First-principles data

[BEEF-vdW] ruthenium tetraoxide (space group C2/c), 6 GPa: lowest optical phonon at the zone centre (negative if imaginary) = 64.00 cm⁻¹
[SevenNet-l3i5+D3(BJ) (machine-learned potential)] NaAcSbH (space group P-6m2), uniaxially strained by +2% along [0001], zero transverse strain: lowest optical phonon at the zone centre (negative if imaginary) = 26.54 cm⁻¹
[DFT-r2SCAN] D019 Fe3Ga (space group P63/mmc), (10-10) biaxial strain, ε = -1.6%: lowest optical phonon at the zone centre (negative if imaginary) = -102.1 cm⁻¹
[DFT-HSE06] ScAl4P5 (space group I-4): lowest optical phonon at the zone centre (negative if imaginary) = 138.1 cm⁻¹
[GAM] InGa3PSb3 (space group P3m1), -1% uniaxial strain along [0001]: lowest optical phonon at the zone centre (negative if imaginary) = 33.24 cm⁻¹
[PET-OMat-S (machine-learned potential)] SrPtWO6 (space group P312): lowest optical phonon at the zone centre (negative if imaginary) = 110.8 cm⁻¹
[DFT-PBEsol] Y3Ni2Au (space group P4/mmm): lowest optical phonon at the zone centre (negative if imaginary) = 51.64 cm⁻¹
[GAM] chromium(IV) oxide (space group Fm-3m), lattice parameters set to WO2 values: lowest optical phonon at the zone centre (negative if imaginary) = 225.9 cm⁻¹
[DFT-PBEsol] MgGa2GeO6 (space group R3): lowest optical phonon at the zone centre (negative if imaginary) = 167.5 cm⁻¹, mean electronic relative permittivity = 4.103, long-wavelength refractive index (mean over directions) = 2.026, birefringence (extraordinary less ordinary index) = -0.028
[DFT-PBEsol] SrPbSSe (space group R3m): lowest optical phonon at the zone centre (negative if imaginary) = 58.84 cm⁻¹, mean electronic relative permittivity = 8.030, mean lattice thermal conductivity at 300 K = 1.736 W/(m K), lattice thermal conductivity across the c axis at 300 K = 1.713 W/(m K), lattice thermal conductivity along the c axis at 300 K = 1.783 W/(m K), mean lattice thermal conductivity at 300 K with a single isotope of each element = 1.743 W/(m K)
[DFT-r2SCAN] Na2ZnGeSeS3 (space group Cm), lattice parameters set to Na2ZnSnSeS3 values: lowest optical phonon at the zone centre (negative if imaginary) = 73.81 cm⁻¹, mean electronic relative permittivity = 4.346, long-wavelength refractive index (mean over directions) = 2.085
[DFT (LDA)] α-germanium(II) selenide (space group Pnma): lowest optical phonon at the zone centre (negative if imaginary) = 31.56 cm⁻¹